[r2SCAN] RhAl (CsCl prototype), Σ3 (112)[1-10] symmetric tilt grain boundary, Sn on Rh site, site of lowest segregation energy, one solute atom per 0.87 nm²: shortest Sn-Rh distance from the solute = 2.60 angstrom, shortest Sn-Al distance from the solute = 2.72 angstrom, QTAIM charge of the Sn solute = -0.41 e, V_Voronoi of the Sn solute = 15.4 Å³